DFT results

## A15 GaV₃ (Pm-3n, no. 223), strained +3.38% in shear between [110] and [001]
GGA-PBEsol results
mean distance to the closest neighbouring atom: 2.430 Å
minimum first-shell distance around V: 2.361 Å
distance from vanadium to the furthest atom in its first coordination sphere: 2.992 Å

## Nb₄TaN₅ (Cm, no. 8), (001) biaxial strain, ε∥ = +3%, ε⊥ = 0
r²SCAN results
mean distance to the closest neighbouring atom: 2.237 Å
minimum first-shell distance around Nb: 2.235 Å
distance from niobium to the furthest atom in its first coordination sphere: 2.306 Å

## MgGeO₂ (Pm, no. 6), fixed MgSnO₂ cell
rev-vdW-DF2 results
mean distance to the closest neighbouring atom: 1.921 Å
⟨d⟩ from the Ge site to its 3 NNs: 2.025 Å

## ReTiS₄, isolated sheet, under an in-plane biaxial strain of +1.5%
GGA-PBEsol results
mean distance to the closest neighbouring atom: 2.381 Å
thickness excluding van der Waals radii: 3.046 Å
minimum first-shell distance around Ti: 2.392 Å
distance from titanium to the furthest atom in its first coordination sphere: 2.467 Å